First-principles data

formula & system & functional & remark & H$_2$O uptake energy of the bare film, normalised to the number of charge pairs placed on its faces (negative if favourable) [eV] \\
\hline
polar o-phase (Pca21) ZrO$_2$ (001) film with 6 layers of metal ions and vacuum on both sides & 1 by 2 cell, polar axis c, positive face takes up 2 OH⁻ and negative face an equal number of H⁺ per 53 Å² cell & r²SCAN on r²SCAN+rVV10 geometries & not checked against measurements; rough, as the bare film leaves this phase & -0.955 \\